DFT results

## LaRu2Si2 (space group I4/mmm)
r²SCAN results
phonon-limited electrical resistivity at room temperature in the lowest-resistivity direction: 10.08 μΩ-cm
ρ_max/ρ_min over crystal directions: 2.46
ρph(77 K) from Ziman's formula with r2SCAN: 2.39 μΩ-cm
phonon-limited temperature coefficient of resistivity α (r2SCAN, 300 K): 0.38 % per K
Drude relaxation time at room temperature (r2SCAN): 16.7 fs
plasma energy ħω_p (r2SCAN): 4.19 eV

## CsZn2Sb2 (space group I4/mmm)
PBEsol results
phonon-limited electrical resistivity at room temperature in the lowest-resistivity direction: 27.68 μΩ-cm
ρ_max/ρ_min over crystal directions: 58.31
resistivity due to phonon scattering at 77 K, calculated with Ziman's formula: 9.57 μΩ-cm
relative temperature coefficient of the electron-phonon resistivity, d(ln ρ)/dT, at room temperature: 0.339 % per K
Drude scattering time τ at room temperature: 7.8 fs
unscreened plasma energy ħω_p calculated with the PBEsol functional: 3.91 eV

## YTe (space group P63/mmc)
PBEsol results
phonon-limited electrical resistivity at room temperature in the lowest-resistivity direction: 38.79 μΩ-cm
ρ_max/ρ_min over crystal directions: 1.29
resistivity due to phonon scattering at 77 K, calculated with Ziman's formula: 9.01 μΩ-cm
relative temperature coefficient of the electron-phonon resistivity, d(ln ρ)/dT, at room temperature: 0.35 % per K
Drude scattering time τ at room temperature: 8.8 fs
unscreened plasma energy ħω_p calculated with the PBEsol functional: 3.49 eV

## Pd3HgTl2 (space group P6/mmm)
r²SCAN results
phonon-limited electrical resistivity at room temperature in the lowest-resistivity direction: 8.38 μΩ-cm
ρ_max/ρ_min over crystal directions: 3.38
ρph(77 K) from Ziman's formula with r2SCAN: 3.46 μΩ-cm
phonon-limited temperature coefficient of resistivity α (r2SCAN, 300 K): 0.34 % per K
Drude relaxation time at room temperature (r2SCAN): 10.5 fs
plasma energy ħω_p (r2SCAN): 5.43 eV

## LiNiAl5 (space group P4/mmm)
PBEsol results
phonon-limited electrical resistivity at room temperature in the lowest-resistivity direction: 9.88 μΩ-cm
ρ_max/ρ_min over crystal directions: 1.22
resistivity due to phonon scattering at 77 K, calculated with Ziman's formula: 1.22 μΩ-cm
relative temperature coefficient of the electron-phonon resistivity, d(ln ρ)/dT, at room temperature: 0.39 % per K
Drude scattering time τ at room temperature: 13.6 fs
unscreened plasma energy ħω_p calculated with the PBEsol functional: 5.86 eV

## NbMo2N (space group P4/nmm)
PBEsol results
phonon-limited electrical resistivity at room temperature in the lowest-resistivity direction: 9.29 μΩ-cm
ρ_max/ρ_min over crystal directions: 3.47
line resistivity at 8 nm linewidth and 300 K (square cross-section): 22.6 μΩ-cm

## LiMgRuGa (space group F-43m)
PBEsol results
phonon-limited electrical resistivity at room temperature in the lowest-resistivity direction: 9.20 μΩ-cm
ρ_max/ρ_min over crystal directions: 1.00
resistivity due to phonon scattering at 77 K, calculated with Ziman's formula: 1.55 μΩ-cm
relative temperature coefficient of the electron-phonon resistivity, d(ln ρ)/dT, at room temperature: 0.36 % per K
Drude scattering time τ at room temperature: 15.5 fs
unscreened plasma energy ħω_p calculated with the PBEsol functional: 5.87 eV

## PtAg (space group P6_3/mmc)
PBEsol results
phonon-limited electrical resistivity at room temperature in the lowest-resistivity direction: 4.12 μΩ-cm
ρ_max/ρ_min over crystal directions: 1.07
resistivity due to phonon scattering at 77 K, calculated with Ziman's formula: 0.77 μΩ-cm
relative temperature coefficient of the electron-phonon resistivity, d(ln ρ)/dT, at room temperature: 0.35 % per K
Drude scattering time τ at room temperature: 23.8 fs
unscreened plasma energy ħω_p calculated with the PBEsol functional: 6.99 eV

## Ti2AlC MAX phase (space group P63/mmc)
PBEsol results
phonon-limited electrical resistivity at room temperature in the lowest-resistivity direction: 8.47 μΩ-cm
ρ_max/ρ_min over crystal directions: 4.04
resistivity due to phonon scattering at 77 K, calculated with Ziman's formula: 0.68 μΩ-cm
relative temperature coefficient of the electron-phonon resistivity, d(ln ρ)/dT, at room temperature: 0.45 % per K
Drude scattering time τ at room temperature: 29.8 fs
unscreened plasma energy ħω_p calculated with the PBEsol functional: 3.81 eV

## ScAg4 (space group I4/m)
r²SCAN results
phonon-limited electrical resistivity at room temperature in the lowest-resistivity direction: 9.52 μΩ-cm

## nickel monosilicide (space group Pmmn)
PBEsol results
phonon-limited electrical resistivity at room temperature in the lowest-resistivity direction: 7.16 μΩ-cm
ρ_max/ρ_min over crystal directions: 1.65
line resistivity at 8 nm linewidth and 300 K (square cross-section): 15.5 μΩ-cm

## V2Mo2Os (space group R-3m)
PBEsol results
phonon-limited electrical resistivity at room temperature in the lowest-resistivity direction: 8.64 μΩ-cm
ρ_max/ρ_min over crystal directions: 1.31
line resistivity at 8 nm linewidth and 300 K (square cross-section): 14.5 μΩ-cm

## ThSnAs (space group P4/nmm)
r²SCAN results
phonon-limited electrical resistivity at room temperature in the lowest-resistivity direction: 31.48 μΩ-cm
ρ_max/ρ_min over crystal directions: 1.03
ρph(77 K) from Ziman's formula with r2SCAN: 6.46 μΩ-cm
phonon-limited temperature coefficient of resistivity α (r2SCAN, 300 K): 0.35 % per K
Drude relaxation time at room temperature (r2SCAN): 6.2 fs
plasma energy ħω_p (r2SCAN): 4.96 eV

## CaCu2Si2 (space group I4/mmm)
r²SCAN results
phonon-limited electrical resistivity at room temperature in the lowest-resistivity direction: 6.87 μΩ-cm
ρ_max/ρ_min over crystal directions: 1.41
ρph(77 K) from Ziman's formula with r2SCAN: 1.03 μΩ-cm
phonon-limited temperature coefficient of resistivity α (r2SCAN, 300 K): 0.39 % per K
Drude relaxation time at room temperature (r2SCAN): 16.2 fs
plasma energy ħω_p (r2SCAN): 5.95 eV

## hexagonal titanium diboride
r²SCAN results
phonon-limited electrical resistivity at room temperature in the lowest-resistivity direction: 6.21 μΩ-cm
ρ_max/ρ_min over crystal directions: 1.28
ρph(77 K) from Ziman's formula with r2SCAN: 0.18 μΩ-cm
phonon-limited temperature coefficient of resistivity α (r2SCAN, 300 K): 0.55 % per K
Drude relaxation time at room temperature (r2SCAN): 51.6 fs
plasma energy ħω_p (r2SCAN): 3.76 eV

## ScAlC (space group Cmcm)
PBEsol results
phonon-limited electrical resistivity at room temperature in the lowest-resistivity direction: 11.31 μΩ-cm
ρ_max/ρ_min over crystal directions: 2.32
resistivity due to phonon scattering at 77 K, calculated with Ziman's formula: 1.00 μΩ-cm
relative temperature coefficient of the electron-phonon resistivity, d(ln ρ)/dT, at room temperature: 0.49 % per K
Drude scattering time τ at room temperature: 37.3 fs
unscreened plasma energy ħω_p calculated with the PBEsol functional: 2.75 eV

## CsRb2 (space group P63/mmc)
PBEsol results
phonon-limited electrical resistivity at room temperature in the lowest-resistivity direction: 18.80 μΩ-cm
ρ_max/ρ_min over crystal directions: 1.17
resistivity due to phonon scattering at 77 K, calculated with Ziman's formula: 4.97 μΩ-cm
relative temperature coefficient of the electron-phonon resistivity, d(ln ρ)/dT, at room temperature: 0.334 % per K
Drude scattering time τ at room temperature: 22.1 fs
unscreened plasma energy ħω_p calculated with the PBEsol functional: 3.35 eV

## B2 HfOs
r²SCAN results
phonon-limited electrical resistivity at room temperature in the lowest-resistivity direction: 4.02 μΩ-cm
ρ_max/ρ_min over crystal directions: 1.00
ρph(77 K) from Ziman's formula with r2SCAN: 0.60 μΩ-cm
phonon-limited temperature coefficient of resistivity α (r2SCAN, 300 K): 0.363 % per K
Drude relaxation time at room temperature (r2SCAN): 76.3 fs
plasma energy ħω_p (r2SCAN): 4.00 eV

## PtCuSn2 (space group P-3m1)
PBEsol results
phonon-limited electrical resistivity at room temperature in the lowest-resistivity direction: 8.12 μΩ-cm
ρ_max/ρ_min over crystal directions: 1.61
resistivity due to phonon scattering at 77 K, calculated with Ziman's formula: 1.91 μΩ-cm
relative temperature coefficient of the electron-phonon resistivity, d(ln ρ)/dT, at room temperature: 0.35 % per K
Drude scattering time τ at room temperature: 10.9 fs
unscreened plasma energy ħω_p calculated with the PBEsol functional: 6.94 eV

## LaRu2As2 (space group I4/mmm)
PBEsol results
phonon-limited electrical resistivity at room temperature in the lowest-resistivity direction: 26.71 μΩ-cm
ρ_max/ρ_min over crystal directions: 5.08
resistivity due to phonon scattering at 77 K, calculated with Ziman's formula: 12.32 μΩ-cm
relative temperature coefficient of the electron-phonon resistivity, d(ln ρ)/dT, at room temperature: 0.34 % per K
Drude scattering time τ at room temperature: 5.6 fs
unscreened plasma energy ħω_p calculated with the PBEsol functional: 3.91 eV

## rock-salt terbium monoarsenide
PBEsol results
phonon-limited electrical resistivity at room temperature in the lowest-resistivity direction: 20.35 μΩ-cm
ρ_max/ρ_min over crystal directions: 1.00
resistivity due to phonon scattering at 77 K, calculated with Ziman's formula: 2.86 μΩ-cm
relative temperature coefficient of the electron-phonon resistivity, d(ln ρ)/dT, at room temperature: 0.37 % per K
Drude scattering time τ at room temperature: 33.5 fs
unscreened plasma energy ħω_p calculated with the PBEsol functional: 2.68 eV

## distrontium nitride (space group P-3m1)
PBEsol results
phonon-limited electrical resistivity at room temperature in the lowest-resistivity direction: 5.89 μΩ-cm
ρ_max/ρ_min over crystal directions: 10.74
line resistivity at 8 nm linewidth and 300 K (square cross-section): 30.2 μΩ-cm

## NaLiNiH4 (space group Pmmm)
PBEsol results
phonon-limited electrical resistivity at room temperature in the lowest-resistivity direction: 4.37 μΩ-cm
ρ_max/ρ_min over crystal directions: 9.16
resistivity due to phonon scattering at 77 K, calculated with Ziman's formula: 0.87 μΩ-cm
relative temperature coefficient of the electron-phonon resistivity, d(ln ρ)/dT, at room temperature: 0.50 % per K
Drude scattering time τ at room temperature: 75.2 fs
unscreened plasma energy ħω_p calculated with the PBEsol functional: 2.51 eV

## Pd5TlP (space group P4/mmm)
r²SCAN results
phonon-limited electrical resistivity at room temperature in the lowest-resistivity direction: 10.14 μΩ-cm

## KBa3Ge4 (space group Pmm2)
r²SCAN results
phonon-limited electrical resistivity at room temperature in the lowest-resistivity direction: 52.32 μΩ-cm
ρ_max/ρ_min over crystal directions: 284.48
ρph(77 K) from Ziman's formula with r2SCAN: 19.07 μΩ-cm
phonon-limited temperature coefficient of resistivity α (r2SCAN, 300 K): 0.35 % per K
Drude relaxation time at room temperature (r2SCAN): 12.8 fs
plasma energy ħω_p (r2SCAN): 2.00 eV

## LiPd2Sb (space group Fm-3m)
r²SCAN results
phonon-limited electrical resistivity at room temperature in the lowest-resistivity direction: 18.07 μΩ-cm
ρ_max/ρ_min over crystal directions: 1.00
ρph(77 K) from Ziman's formula with r2SCAN: 3.98 μΩ-cm
phonon-limited temperature coefficient of resistivity α (r2SCAN, 300 K): 0.343 % per K
Drude relaxation time at room temperature (r2SCAN): 5.6 fs
plasma energy ħω_p (r2SCAN): 6.95 eV

## PtCu (space group P63/mmc)
PBEsol results
phonon-limited electrical resistivity at room temperature in the lowest-resistivity direction: 3.23 μΩ-cm
ρ_max/ρ_min over crystal directions: 2.06
resistivity due to phonon scattering at 77 K, calculated with Ziman's formula: 0.65 μΩ-cm
relative temperature coefficient of the electron-phonon resistivity, d(ln ρ)/dT, at room temperature: 0.36 % per K
Drude scattering time τ at room temperature: 27.2 fs
unscreened plasma energy ħω_p calculated with the PBEsol functional: 6.79 eV

## ScZr3N4 (space group Pm-3m)
PBEsol results
phonon-limited electrical resistivity at room temperature in the lowest-resistivity direction: 10.49 μΩ-cm
ρ_max/ρ_min over crystal directions: 1.00
line resistivity at 8 nm linewidth and 300 K (square cross-section): 17.8 μΩ-cm

## Ce2GeSi3 (space group P-6m2)
PBEsol results
phonon-limited electrical resistivity at room temperature in the lowest-resistivity direction: 19.15 μΩ-cm
ρ_max/ρ_min over crystal directions: 2.73
resistivity due to phonon scattering at 77 K, calculated with Ziman's formula: 3.55 μΩ-cm
relative temperature coefficient of the electron-phonon resistivity, d(ln ρ)/dT, at room temperature: 0.38 % per K
Drude scattering time τ at room temperature: 18.8 fs
unscreened plasma energy ħω_p calculated with the PBEsol functional: 3.27 eV

## ReTc (space group Pmma)
PBEsol results
phonon-limited electrical resistivity at room temperature in the lowest-resistivity direction: 11.99 μΩ-cm
ρ_max/ρ_min over crystal directions: 1.38
resistivity due to phonon scattering at 77 K, calculated with Ziman's formula: 2.25 μΩ-cm
relative temperature coefficient of the electron-phonon resistivity, d(ln ρ)/dT, at room temperature: 0.36 % per K
Drude scattering time τ at room temperature: 5.6 fs
unscreened plasma energy ħω_p calculated with the PBEsol functional: 7.73 eV

## BaNi2Ge (space group Pmmn)
PBEsol results
phonon-limited electrical resistivity at room temperature in the lowest-resistivity direction: 13.74 μΩ-cm
ρ_max/ρ_min over crystal directions: 10.61
resistivity due to phonon scattering at 77 K, calculated with Ziman's formula: 4.15 μΩ-cm
relative temperature coefficient of the electron-phonon resistivity, d(ln ρ)/dT, at room temperature: 0.352 % per K
Drude scattering time τ at room temperature: 18.5 fs
unscreened plasma energy ħω_p calculated with the PBEsol functional: 3.45 eV

## BaAuPb3 (space group I4mm)
r²SCAN results
phonon-limited electrical resistivity at room temperature in the lowest-resistivity direction: 21.67 μΩ-cm